Simulation summary

formula, space group, case, experiment, functional, specific surface energy [J m⁻²]
zincblende BiGa, No. 216, "(110) surface plane, 11.2 Å thick film", -, PBEsol, 0.42
orthorhombic ordered Zr0.5Ti0.5O2, No. 31, "(100) surface plane, 3.9 Å thick film", -, SevenNet-l3i5 (machine-learned potential), 0.38
monoclinic Al9Nb2Ti, No. 12, "(100) surface plane, 6.8 Å thick film", -, PET-OMat-S (machine-learned potential), 1.60
Fe, Fm-3m, "(001) surface, 18.7 Å film", Fe (Im-3m): mean surface energy = 1.95 J/m² (in ultra high vacuum or helium), EAM (force field), 1.57